{"formula": "NiPdCaP₂", "sg": "I4̄m2", "case": "(100) surface, 4.0 Å thick layer", "xc": "PBEsol+DMFT", "calculated E_gap [eV]": 0.00}
{"formula": "V₂Ga₂O₇", "sg": "C2/m", "xc": "HISS", "calculated E_gap [eV]": 1.31}
{"formula": "BiSnNi", "case": "(112̄0) surface slab, about 8 Å thick, orientation given in the ordered crystal's axes, with lead in place of the outermost tin", "xc": "HSE06", "calculated E_gap [eV]": 0.00}
{"formula": "VTa₅Si₂", "sg": "P4̄m2", "xc": "MS1", "calculated E_gap [eV]": 0.00}
{"formula": "Al₅Ga", "sg": "P6̄m2", "case": "(112̄0) surface, 8.5 Å thick layer", "xc": "optB88-vdW", "calculated E_gap [eV]": 0.00}
{"formula": "Nb₂C", "sg": "Pnma", "xc": "HSE06", "calculated E_gap [eV]": 0.00, "experimental value": "NbC0.5 (alloy, orthorhombic): band gap = 0 eV (a metal, no gap)"}
{"formula": "La2GaN3", "sg": "C2/c", "case": "(001) surface, 5.9 Å film", "xc": "HISS", "calculated E_gap [eV]": 2.67}
{"formula": "Bi₃La", "sg": "I4/mmm", "case": "(100) surface, 9.4 Å thick layer", "xc": "r2SCAN+SOC", "calculated E_gap [eV]": 0.00}
{"formula": "GaMg₃", "case": "(111) surface slab, about 12 Å thick, with aluminum in place of the outermost gallium", "xc": "HISS", "calculated E_gap [eV]": 0.00}
{"formula": "PdPt₂Ir₃", "sg": "P1̄", "xc": "HSE06", "calculated E_gap [eV]": 0.00}
{"formula": "Ga₄WCrTi₄", "sg": "P4/m", "xc": "PBEsol+DMFT", "calculated E_gap [eV]": 0.00}
{"formula": "AgYSe₂", "sg": "P3̄m1", "case": "(112̄0) surface, 8.0 Å thick layer", "xc": "HISS", "calculated E_gap [eV]": 2.81}
{"formula": "Ag₂Y₂SeSTe₂", "sg": "Cm", "xc": "HSE06", "calculated E_gap [eV]": 2.36}
{"formula": "Ir₂V₅Zr", "sg": "P4̄m2", "xc": "AM05", "calculated E_gap [eV]": 0.00}
{"formula": "MgPb2Sn2S5", "sg": "R3m", "case": "(11-20) surface, 4.0 Å film", "xc": "PBEsol", "calculated E_gap [eV]": 1.92}
{"formula": "HfMoSi4", "sg": "P4/mmm", "case": "(110) surface, 6.8 Å film", "xc": "TM", "calculated E_gap [eV]": 0.00}
{"formula": "ThLa₂CaN₄", "sg": "I4/mmm", "case": "(100) surface, 7.7 Å thick layer", "xc": "HSEsol", "calculated E_gap [eV]": 2.04}
{"formula": "AuScBa", "sg": "P4/nmm", "case": "(100) surface, 12.0 Å thick layer", "xc": "HSE03+SOC", "calculated E_gap [eV]": 0.00}
{"formula": "RbIF", "case": "(101) film, about 8 Å thick (on the ordered crystal's own axes), with Cs for the outermost Rb", "xc": "PBEsol", "calculated E_gap [eV]": 1.63}
{"formula": "VS2", "sg": "Cmce", "case": "sheet, 1 layer", "xc": "rev-vdW-DF2+SOC", "calculated E_gap [eV]": 0.00}
{"formula": "Nb₈BC₃", "sg": "C2/m", "xc": "PBEsol", "calculated E_gap [eV]": 0.00}
{"formula": "LaH2I", "sg": "P-3m1", "xc": "r2SCAN+D3(BJ)+SOC", "calculated E_gap [eV]": 2.49}
{"formula": "Ga₃ZnY₂", "sg": "P3m1", "case": "(112̄0) surface, 8.7 Å thick layer", "xc": "WC", "calculated E_gap [eV]": 0.00}
{"formula": "AgBa₂O₂F", "sg": "R3̄m", "xc": "GW (G₀W₀@r2SCAN)", "calculated E_gap [eV]": 4.22}
{"formula": "In₄TlI₅", "sg": "Immm", "case": "(100) surface, 9.6 Å thick layer", "xc": "PBEsol", "calculated E_gap [eV]": 1.73}
{"formula": "MgZrIrAl", "sg": "F-43m", "case": "(110) surface, 11.3 Å film", "xc": "LDA", "calculated E_gap [eV]": 0.00}
{"formula": "BaCaAs2", "sg": "P-6m2", "case": "(11-20) surface, 11.8 Å film", "xc": "HISS+SOC", "calculated E_gap [eV]": 0.39}
{"formula": "Al₄PAsSb₂", "sg": "Cm", "xc": "HSEsol", "calculated E_gap [eV]": 1.42}
{"formula": "CuSbSeTe", "sg": "C2/m", "xc": "HSEsol", "calculated E_gap [eV]": 0.77}
{"formula": "CaMgAu2", "sg": "R-3m", "case": "(11-20) surface, 11.6 Å film", "xc": "HSE06", "calculated E_gap [eV]": 0.00}
{"formula": "RhLiSe₂", "sg": "P3̄m1", "xc": "PBEsol", "calculated E_gap [eV]": 0.37}
{"formula": "Ga₃Ta₅", "sg": "I4/mcm", "case": "(101) surface, 11.3 Å thick layer", "xc": "HSE12s", "calculated E_gap [eV]": 0.00}